Computed values

At the r²SCAN level, BaAgGe (P63/mmc) shows a density of 6.08 g/cm³, an energy above competing phases of 60 meV/atom, a cohesive energy of 3.38 eV/atom and a states at Fermi level of 0.88 per eV per atom.
At the r²SCAN level, CaCu5-type SrCu5 shows a density of 7.17 g/cm³, an energy above competing phases of 0 meV/atom, a cohesive energy of 3.59 eV/atom and a states at Fermi level of 0.47 per eV per atom.
According to r2SCAN+rVV10, ScRh4In3 (I4/mmm, no. 139) has a density of 10.26 g/cm³, an energy above competing phases of 0 meV/atom, a cohesive energy of 5.17 eV/atom and a states at Fermi level of 0.39 per eV per atom.
According to r²SCAN, GeO (germanium monoxide) (P2_12_12_1, no. 19) has a density of 4.77 g/cm³, an energy above competing phases of 190 meV/atom and a cohesive energy of 4.53 eV/atom.
At the r²SCAN level, Mg2Ni3Zn (P63/mmc) shows a density of 6.00 g/cm³, an energy above competing phases of 2 meV/atom, a cohesive energy of 3.34 eV/atom and a states at Fermi level of 0.69 per eV per atom.
According to GGA-PBEsol, Hf3C2N (Immm, no. 71) has a density of 13.26 g/cm³, an energy above competing phases of -7 meV/atom and a states at Fermi level of 0.18 per eV per atom.
At the r²SCAN level, Ba3Ca4 (I4/mmm, no. 139) shows a density of 2.60 g/cm³, a cohesive energy of 2.03 eV/atom and a states at Fermi level of 1.11 per eV per atom.
According to r2SCAN+U, La2NiO4 (Cmce, no. 64) has a density of 6.96 g/cm³ and an energy above competing phases of 10 meV/atom. Experiment gives La2NiO4 (Fmmm) a density of 7.02 g/cm³ (powder, 298 K, from literature cell parameters, X-ray density).
At the r2SCAN+rVV10 level, CuMg2GaS4 (I-42m, no. 121) shows a density of 3.16 g/cm³, an energy above competing phases of 53 meV/atom and a cohesive energy of 4.03 eV/atom.
According to r²SCAN, Zr5N2 (C2/c, no. 15) has a density of 6.62 g/cm³, an energy above competing phases of 17 meV/atom, a cohesive energy of 6.59 eV/atom and a states at Fermi level of 0.57 per eV per atom.
At the r²SCAN level, TaNb12In3 (Fm-3, no. 202) shows a density of 9.16 g/cm³, an energy above competing phases of -8 meV/atom, a cohesive energy of 5.85 eV/atom and a states at Fermi level of 1.10 per eV per atom.
According to r²SCAN, HgBeSe2 (I-42d, no. 122) has a density of 6.82 g/cm³, an energy above competing phases of 30 meV/atom and a cohesive energy of 2.90 eV/atom.